Simulation summary

At the r2SCAN+rVV10 level, a cubic HfO<sub>2</sub> (111) slab model (space group P-43m, 5 cation layers, no substrate) (after replacement of 2 O with 2 NH per 44 Å² on each of the two surfaces) (remark: not checked against measurements; the film left that phase as it relaxed, and what it became depends on the search; sensitive to the arrangement of H; the k-mesh can miss a band edge) shows an ionisation energy (face with the higher vacuum level) of 6.09 eV, an ionisation energy (face with the lower vacuum level) of 4.15 eV, an electron affinity (face with the higher vacuum level) of 3.31 eV, an electron affinity (face with the lower vacuum level) of 1.38 eV and a calculated band gap (counting any surface states) of 2.78 eV.